Simulation summary

With a mean-field microkinetic model on rev-vdW-DF2 (worse than guessing on published processes), we obtain for AB-type thermal ALD of PtSi (A = Pt(PF3)4, B = SiH2I2) on Si-terminated PtSi(011) (cell axes b < a < c) (doses: 10 Pa for 2 s then 100 Pa for 10 s, with 5 s purges) (remark: this model missed its lab check; growth from the precursor alone may be false; saturation is unsure, as dense layers rebuild the surface; no growth of PtSi; that may be false, as this functional puts deposition too far uphill; not yet steady) a net areal density of Pt atoms added per cycle at 200 °C of 0.00 atoms/nm² and a net areal density of Si atoms added per cycle at 200 °C of 0.00 atoms/nm².